{"formula": "clean W(110) surface", "case": "reaction aniline → NHPh* + H* (by N-H scission), 1.13 nm² cell, gas at 10 Pa", "xc": "transition-state theory on r2SCAN+rVV10", "remark": "this method missed its lab check on sticking probabilities", "Arrhenius activation energy of the surface reaction starting from the adsorbed state at 250 °C [eV]": 0.76, "base-10 logarithm of the Arrhenius A factor for reaction from the adsorbed precursor state in s⁻¹ at 250 °C": 13.5, "log k (base 10, k in s⁻¹) for the surface reaction from the adsorbed state at 250 °C": 6.2, "lg(k_rev/s⁻¹), T = 250 °C": 2.2, "log10 of the reactive sticking coefficient at 250 °C": 0.0}